Simulation summary

We ran r2SCAN+rVV10 on Hf₀.₅Zr₀.₅O₂ with the monoclinic P21/c structure and dual cation substitution by Sc (12.5%) and W (6.25%) (zero pressure, one Hf₁₃Zr₁₃Sc₄W₂O₆₄ SQS) and found that its mean static permittivity (at fixed strain) is 19.5, its lowest principal static permittivity (at fixed strain) is 15.7, its middle principal static permittivity (at fixed strain) is 20.4 and its highest principal static permittivity (at fixed strain) is 22.4.
We ran GGA-PBEsol on perovskite CaTiO3 with 1 Na for Ca and 1 F for O in 8 formula units (lowest arrangement found, stress-free, space group Pm, pseudocubic axes a ≤ b ≤ c, single domain at 0 K and fixed strain) (remark: the same calculation in r2SCAN+rVV10 missed its lab check; the perovskite cell's tilts and polarity may come from its cation order; functionals disagree over twofold along one direction; the cell is polar, so this may be a frozen ferroelectric's response; r2SCAN+rVV10 overestimates undoped CaTiO3's permittivity) and found that its mean static permittivity is 210, its static permittivity along a is 229, its static permittivity along b is 337 and its static permittivity along c is 65.5.